First-principles data

LAK on r2SCAN geometries gives an O atom (bonded to 3 In; 3.12 Å from the defect) at an O vacancy holding one H (charge +1; as H on metal; the missing O was bonded to 2 In, 1 Ga and 1 Zn; nearest metals Zn at 2.1 Å, Ga at 2.2 Å, In at 2.6 Å, In at 2.7 Å and Ga at 3.3 Å) in amorphous InGaZnO4 of low density (4.75 g/cm³) (remark: such values missed their lab check; a learned potential made the glass) a quadrupole coupling C_Q of ¹⁷O of 4.80 MHz.